Calculated properties

Task: estimate the r²SCAN result for PaMgLiS$_4$ (No. 74).
Answer: distance to the next valence band 0.07 eV

Q: What does r2SCAN+rVV10 give for AlYSe$_3$ (No. 36)?
A: The electron mass within layers is 0.46 m_e, the electron density of states mass is 1.3 m_e, the effective density of conduction states at 300 K is 3.9e+19 per cm³, the distance to the next conduction band is 0.00 eV, the hole mass is 1.3 m_e and the hole mass within layers is 1.5 m_e.

Q: What does r²SCAN give for Al$_3$IrRh$_2$Zr$_3$ (No. 189)?
A: The computed band gap is 0.00 eV.

Q: What does r2SCAN+rVV10 give for ScMgBa$_2$Se$_5$ (No. 36)?
A: The nearest neighbours (Mg–Se) is 2.50 Å, the nearest neighbours (Sc–Se) is 2.63 Å and the nearest neighbours (Ba–Se) is 3.19 Å.